Simulation summary

LDA run on MgMn2O8 in P-3m1, sheet, 1 layer finished: ionization potential = 8.64 eV
r2SCAN+D3(BJ)-ATM run on (100)-oriented PdKCsH4 surface in I-4m2, 15.2 Å thick film finished: ionization potential = 4.50 eV
r2SCAN+D3(BJ)-ATM run on Sn3ZrSe8 in P2/m, sheet, N = 2 layers finished: ionization potential = 6.40 eV
r2SCAN+rVV10+SOC run on (010)-oriented InRbP surface in C2/m, 8.3 Å thick film finished: ionization potential = 2.79 eV
r²SCAN run on Li2FrAs, (010) film, thickness ≈ 14 Å, indices referred to the ordered cell, In substituted for the outermost Li finished: ionization potential = 3.98 eV
LDA run on Ba2CaS3 in Immm, (010) surface, 12.3 Å film finished: ionization potential = 4.03 eV
BLYP run on (010)-oriented ZnSrBaP2 surface in Cmc21, 8.3 Å thick film finished: ionization potential = 1.45 eV
TM run on (10-10)-oriented Cs3F2Cl surface in P-3m1, 15.2 Å thick film finished: ionization potential = 5.27 eV